Calculated properties

Q: What does DFT-r2SCAN give for a random alloy of Nb0.5Mo0.5 in Im-3m?
A: The cell volume per atom is 17 Å³ per atom.

Task: estimate the DFT-HSE06 result for the (01-1) face of CuSeO4·5H2O in P-1 (terminated by H (out of SeH), with OH (out of O2H), O (out of OH), H, H (out of OH), O (out of O2H), OH, Se (out of SeH) and H beneath, from the bulk band edges).
Answer: ionization potential (IP) 7.8 eV

Q: What does DD-RSH-CAM give for hydrogen at an interstitial site (H_i) in BaGa2As2 (barium gallium arsenide) in P2_1/c?
A: The (+1/-1) defect level above the top of the valence band is 0.96 eV and the (+1/-1) defect level below the bottom of the conduction band is 0.75 eV.

Q: What does r²SCAN+rVV10 with HSE06 band edges give for a substitutional nitrogen impurity at the selenium site (N_Se) in Ag2CdSiSe4 in I-42m (remark: further charges may be stable)?
A: The no. of unpaired e⁻ (charge 0) is 1 and the no. of unpaired e⁻ (charge -1) is 0.00.

Q: What does DFT-HSE06 give for Li on Sn's site in alpha-SnS in Pnma?
A: The (0/-1) defect level above the top of the valence band is 0.00 eV and the (0/-1) defect level below the bottom of the conduction band is 1.18 eV.

Q: What does r²SCAN+rVV10 with HSE06 band edges give for Dy on In's site in In2Se3 in Imm2?
A: The unpaired electron count excluding 4f shells at charge +1 is 1 and the unpaired electron count excluding 4f shells at charge 0 is 0.00.

Task: estimate the r²SCAN+rVV10 with HSE06 band edges result for Bi vacancy in Bi4GeSe7 in P-3m1 (site 2d at 1/3 2/3 0.15) (remark: By its imaginary polar vibration the perfect crystal would distort at 0 K, and these numbers are for the undistorted form).
Answer: (+1/-3) defect level above the top of the valence band 0.15 eV and (+1/-3) defect level below the bottom of the conduction band 0.70 eV

Task: estimate the DFT-r2SCAN result for the (001) surface of Ba2InGa4Al3 in P-4m2 (ending in Al over 2 Ga and, on the other side, ending in Ba over Ga).
Answer: average surface energy 1.01 J m⁻² and mean direction-averaged surface stress (tensile positive) 0.3 N/m

Task: estimate the DFT-r2SCAN result for the (201) face of Ca6Cu2Sn7 intermetallic in C2/m (Ca-terminated, with Ca and Ca beneath and, on the other side, Sn-terminated, with Ca beneath).
Answer: average surface energy 0.51 J m⁻² and mean direction-averaged surface stress (tensile positive) 0.6 N/m

Task: estimate the r²SCAN+rVV10 with HSE06 band edges result for a substitutional arsenic impurity at the selenium site (As_Se) in Sb4(P2Se6)3 in P2_1/c (Wyckoff site 4e at 0.16, 0.65, 0.11, growth conditions giving the lowest defect formation energy).
Answer: formation energy at the VBM for charge state +1 0.28 eV, formation energy at the VBM for charge state 0 1.06 eV and formation energy at the VBM for charge state -1 1.60 eV

Q: What does DFT-r2SCAN give for the (110) face of KNaGeO3 in Pna2_1 (Na-terminated, with KO beneath, from the bulk band edges)?
A: The ionization potential (IP) is 4.4 eV.

Q: What does DFT-r2SCAN give for the (01-12) face of NZP-type calcium zirconium phosphate (P-terminated, with O beneath, from the bulk band edges)?
A: The ionization potential (IP) is 8.8 eV.

Q: What does r²SCAN with HSE06 band edges give for hydrogen at an interstitial site (H_i) in rutile titanium(IV) oxide (remark: further charges may be stable)?
A: The emission FWHM at 300 K for hole capture in charge state 0 is 0.57 eV.

Q: What does DFT-r2SCAN give for a random substitutional alloy of Y0.25Fe0.75Pd3 in Pm-3m?
A: The ΔHf is -0.3 eV per atom.

Q: What does DFT-r2SCAN give for the (110) face of La3AlO6 (lanthanum aluminum oxide) in Cmc2_1 (O-terminated, with La and O beneath, from the bulk band edges)?
A: The ionization potential (IP) is 5.0 eV.

Q: What does DFT-r2SCAN give for the (010) face of CrSb2 (chromium diantimonide) in Pnnm (Sb-terminated, with Cr beneath)?
A: The surface energy per unit area is 0.8 J m⁻².

Q: What does r²SCAN with HSE06 band edges give for a substitutional germanium impurity at the phosphorus site (Ge_P) in BaP10 (barium phosphide) in Cmc2_1 (site 4a: 0 0.41 0.22)?
A: The no. of unpaired e⁻ (charge +1) is 0.00, the no. of unpaired e⁻ (charge 0) is 1 and the no. of unpaired e⁻ (charge -1) is 0.00.

Task: estimate the r²SCAN with HSE06 band edges result for a substitutional magnesium impurity at the aluminum site (Mg_Al) in Al11O15N in P1 (1a site (0.53, 0.0, 0.48), most favorable growth conditions for the defect).
Answer: defect formation energy with EF halfway between the VBM and CBM 1.32 eV

Task: estimate the DFT-r2SCAN result for the (0001) face of Zr4O (zirconium oxide) in R-3 (terminated by 3 Zr, with O and 3 Zr beneath and, on the other side, O-terminated, with 3 Zr and 3 Zr beneath).
Answer: average surface energy 1.81 J m⁻² and mean direction-averaged surface stress (tensile positive) 0.6 N/m

Q: What does r²SCAN with HSE06 band edges give for a substitutional oxygen impurity at the phosphorus site (O_P) in Mg2ZnP2 (magnesium zinc phosphide) in P3m1 (1c site (2/3, 1/3, 0.13))?
A: The (+1/-1) defect level above the top of the valence band is 1.53 eV and the (+1/-1) defect level below the bottom of the conduction band is 0.12 eV.

Task: estimate the r²SCAN+rVV10 result for the (010) surface of Cu(NH3)2Br in C2/c (ending in 2 H over H2Br, from the bulk band edges).
Answer: electron affinity (EA) 1.6 eV

Q: What does DFT-r2SCAN give for the (100) face of CaIrSn2 intermetallic in Cmcm (CaIrSn2-terminated, with CaIrSn2 beneath)?
A: The surface energy per unit area is 1.1 J m⁻².

Task: estimate the r²SCAN+rVV10 result for the (010) face of Y6RuI10 (yttrium ruthenium iodide) in P-1 (I-terminated, with I and YI beneath, from the bulk band edges).
Answer: electron affinity (EA) 3.8 eV

Q: What does DFT-r2SCAN give for the (10-11) surface of ScAuSi in P-6m2 (ending in half a plane of Au over Si and, on the other side, ending in half a plane of Au over Sc)?
A: The average surface energy is 1.57 J m⁻² and the mean direction-averaged surface stress (tensile positive) is 0.5 N/m.